Calculated properties

Mo_{V} in VTaNbC3 (space group No. 156) (1 in 4) was studied in DFT-r2SCAN, where its D(E) averaged from about 0.4 eV below to about 0.4 eV above E_F equals 0.379 states/eV per atom. Within DFT-PBEsol, LaYB6C6 (space group No. 160) is found to have a D(E) averaged from about 0.4 eV below to about 0.4 eV above E_F of 0.198 states/eV per atom. Within DFT-PBEsol, Mn_{Ru} in Ru2CoNiAl4 (space group No. 166) (1 in 8) is found to have a D(E) averaged from about 0.4 eV below to about 0.4 eV above E_F of 0.335 states/eV per atom, a net spin magnetisation per cell of 0.001 Bohr magnetons, a largest local magnetic moment (spin contribution) of 0.001 Bohr magnetons and a spin polarization near E_F of -2.77 %. TaWMo2S8 (space group Pmm2) was studied in r2SCAN+SOC, where its D(E) averaged from about 0.4 eV below to about 0.4 eV above E_F equals 0.247 states/eV per atom.